Simulation summary

rev-vdW-DF2 predicts that the reaction MoO(OH)Cl2* → MoOCl2* + OH* on Si-terminated Mo3Si(110) (remark: this method puts whole depositions too far uphill) has a ΔE_rxn (species adsorbed separately) of 0.00 eV.
RPBE//rev-vdW-DF2 predicts that the reaction BH3* + F* → BH2* + HF* on W(110) (remark: not checked against measurements) has a ΔE_rxn (species adsorbed separately) of 1.19 eV.
rev-vdW-DF2 predicts that the H-transfer step from adsorbed CH3C(CH2)OH to the Ni(111) surface, CH3C(CH2)OH* → CH3C(CH)OH* + H* (remark: not checked against measurements) has a ΔE_rxn (species adsorbed separately) of -0.17 eV.
RPBE//rev-vdW-DF2 gives the reaction MoO(CH2CHCH2)* → Mo(CH2CHCH2)* + O* on Mo(110) (remark: this method puts whole depositions too far uphill) a ΔE_rxn (species adsorbed separately) of 0.20 eV.
optB88-vdW//rev-vdW-DF2 gives NH3* → NH2* + H* on ethylbenzene-precovered Ru(0001) (1.3 molecules/nm²) (1.59 nm² cell, PhEt: ethylbenzene) (remark: not checked against measurements) a ΔE_rxn (species adsorbed separately) of -0.13 eV.
r2SCAN+rVV10//rev-vdW-DF2 predicts that the reaction Co(CH3CH(CH3)NCHCHNC(CH3)CH3)(iPr-dad)* → Co(iPr-dad)* + CH3CH(CH3)NCHCHNC(CH3)CH3* on Al/Co-terminated CoAl(110) (iPr-dad: 1,4-diisopropyl-1,4-diazabutadiene) (remark: this method puts whole depositions too far uphill; the program warned about an electronic state; the energy of spin polarization is rev-vdW-DF2's; the slab's lower magnetic state isn't used) has a ΔE_rxn (species adsorbed separately) of -0.45 eV.
optB88-vdW//rev-vdW-DF2 gives the reaction Si2H6* + F* → SiH3SiH2* + HF* on Si-terminated C49-TiSi2(021) (axes a < c < b) (remark: not checked against measurements) a ΔE_rxn (species adsorbed separately) of 0.50 eV.
r2SCAN+rVV10//rev-vdW-DF2 gives CH3O* dissociation to CH3* + O* on Si-terminated RhSi(011), a MnP-type structure indexed with b < a < c (remark: not checked against measurements) a ΔE_rxn (species adsorbed separately) of 0.14 eV.